At the MACE-MPA-0 (machine-learned potential) level, Ti replacing Np (TiNp) in H2 Np1 [Fm-3m] (1 in 8) (remark: not the ground state) shows a substitution energy E$_{sub}$ of -0.54 eV.

At the mBEEF level, Ge replacing Al (GeAl) in a sheet of Al2 Mg1 Se4 (1 in 8) (remark: doubtful: it includes the strain energy of another functional's geometry) shows a substitution energy E$_{sub}$ of 2.60 eV.

According to DFT (PBEsol), Ag replacing Cu (AgCu) (3-fold site) in Ca2 Cu4 La1 Si4 [C2/m] (1 in 12) has a substitution energy E$_{sub}$ of 0.23 eV.

According to DFT (PBEsol), Sn replacing Si (SnSi) in anticotunnite Mg$_{2}$Si (1 in 16) has a substitution energy E$_{sub}$ of -0.08 eV.

According to MS-B86bl, S substituting for O (site 1 of 3) in YIrO5 [C2/c] (1 in 20) (remark: doubtful: it includes the strain energy of another functional's geometry) has a substitution energy E$_{sub}$ of 2.40 eV.

According to DFT (PBEsol), Br substituting for F in PdPbF6 [R-3] (1 in 24) has a substitution energy E$_{sub}$ of 1.58 eV.

At the hybrid DFT (HSE06) level, Bi on the Zn site (Bi_Zn) in stannite Cu2ZnGeS4 [I-42m] (1 in every 4 substituted) (remark: doubtful: it includes the strain energy of another functional's geometry) shows a substitution energy E$_{sub}$ of 3.72 eV.

According to SG4, As replacing Al (AsAl) in Al1 Pt3 [P4/mbm] (1 in 8) (remark: doubtful: it includes the strain energy of another functional's geometry) has a substitution energy E$_{sub}$ of 2.24 eV.

According to vdW-DF3-opt1, Au replacing Hg (AuHg) in Hg1 P1 Pd5 [P4/mmm] (1 in 4) has a substitution energy E$_{sub}$ of 0.48 eV.

At the DFT (PBEsol) level, Fe replacing Mo (Fe$_{\mathrm{Mo}}$) (site 2 of 4) in Mo7 V1 [P4/mmm] (1 in 28) shows a substitution energy E$_{sub}$ of 0.76 eV.

At the DFT (r2SCAN) level, Sn replacing In (SnIn) in Hf10 In3 Sb3 [P-62m] (1 in 6) shows a substitution energy E$_{sub}$ of -0.43 eV.

At the rVV10 level, Na replacing Sb (NaSb) (3-fold site) in orthorhombic Sb$_{2}$S$_{3}$ (1 in 16) shows a substitution energy E$_{sub}$ of 0.13 eV.

According to DFT (r2SCAN), Pt replacing Cu (PtCu) in stannite Cu$_{2}$HgSiTe$_{4}$ [I-42m] (1 in 8) has a substitution energy E$_{sub}$ of 0.71 eV.

According to hybrid DFT (HSE06), Se replacing P (SeP) in Ca1 Fe1 P2 Ru1 [I-4m2] (1 in 10) has a substitution energy E$_{sub}$ of 1.19 eV.

At the AM05 level, manganese substituting for yttrium in Y2C3N6 [No. 12] (1 in every 6 substituted) (remark: doubtful: it includes the strain energy of another functional's geometry) shows a substitution energy E$_{sub}$ of 6.44 eV.

According to MACE-MPA-0 (machine-learned potential), Au replacing Ni (AuNi) in Ni1 Pb3 Y5 [P6$_{3}$/mcm] (1 in 4) has a substitution energy E$_{sub}$ of -0.86 eV.

According to WC, N substituting for C in ScZrSnC [P-6m2] (1 in 8) (remark: doubtful: it includes the strain energy of another functional's geometry) has a substitution energy E$_{sub}$ of -2.69 eV.

According to MACE-MPA-0 (machine-learned potential), Nb replacing Zr (NbZr) (8-fold site) in Mn1 Sb3 Zr5 [P6$_{3}$/mcm] (1 in 20) has a substitution energy E$_{sub}$ of 0.77 eV.

According to DFT (PBEsol), V substituting for Si in FeSi2 [P4/mmm] (1 in 16) has a substitution energy E$_{sub}$ of 1.10 eV.

At the r2SCAN+D4 level, I replacing Br (IBr) (3-fold site) in ordered Cs$_{0.6}$Li$_{0.4}$Br [Cm] (1 in 15) shows a substitution energy E$_{sub}$ of 0.70 eV.

According to DFT (r2SCAN), S replacing N (SN) in N1 O1 Zr6 [R-3] (1 in 4) has a substitution energy E$_{sub}$ of 0.87 eV.

At the r2SCAN+rVV10 level, Ni substituting for Mn (site 2 of 3) in Mn4CrO8 [C2/m] (1 in 8) (remark: not the ground state) shows a substitution energy E$_{sub}$ of 1.91 eV.

At the TM level, Te replacing Al (TeAl) in cubic AlN [F-43m] (1 in 27) (remark: doubtful: it includes the strain energy of another functional's geometry) shows a substitution energy E$_{sub}$ of 8.62 eV.

According to SG4, Zr replacing Y (ZrY) in B4 Y1 [P4/mbm] (1 in 8) has a substitution energy E$_{sub}$ of 0.88 eV.

At the DFT (PBEsol) level, Cd replacing Au (CdAu) in Au1 Mg1 Pt1 Sc1 [F-43m] (1 in 16) shows a substitution energy E$_{sub}$ of 0.87 eV.

According to DFT (r2SCAN), the point defect Mo_Sn in stannite-type Cu2HgSnTe4 (1 in every 4 substituted) (remark: doubtful) has a substitution energy E$_{sub}$ of 1.56 eV.

According to r2SCAN+D3(BJ), F replacing N (FN) (site 2 of 3) in C1 N2 Nb3 [P-6m2] (1 in 16) has a substitution energy E$_{sub}$ of 0.07 eV.

At the DFT (PBEsol) level, Mg substituting for Ti in ZrTiMoCu [F-43m] (1 in 8) (remark: doubtful) shows a substitution energy E$_{sub}$ of 0.96 eV.

According to DFT (r2SCAN), Mn replacing Rh (MnRh) in Br1 Rh1 Te1 [P3m1] (1 in 9) (remark: doubtful: it includes the strain energy of another functional's geometry) has a substitution energy E$_{sub}$ of -0.31 eV.

According to hybrid DFT (HSE06), Nb substituting for Au in Au [Fm-3m] (1 in 27) (remark: doubtful) has a substitution energy E$_{sub}$ of 0.85 eV.

At the hybrid DFT (HSE06) level, In replacing Ca (InCa) in Ag2 Ca1 Se2 [P-3m1] (1 in 6) (remark: doubtful: it includes the strain energy of another functional's geometry) shows a substitution energy E$_{sub}$ of 3.92 eV.

According to DFT (r2SCAN), Fe replacing Zn (FeZn) (next to 3 Se and 1 Te) in Se2 Te1 Zn3 [C222] (1 in 12) has a substitution energy E$_{sub}$ of 1.21 eV.